DFT results

formula	space group	method	magnetic moment per atom [Bohr magnetons per atom]
Al4AuPt	P4/mmm	r²SCAN	0.0
CsSbS2	C2/c	r²SCAN	0.0
Bi4Re2O13	P-1	r2SCAN+rVV10	0.0
AsTeI	R3m	r2SCAN+rVV10	0.0
KCsP3	Fmmm	PBE	0.0
NaLi2Br3	P-3m1	r²SCAN	0.0
CsCdSb	P4/nmm	r2SCAN+rVV10	0.0
SnPb2Br6	C2/m	r2SCAN+rVV10	0.0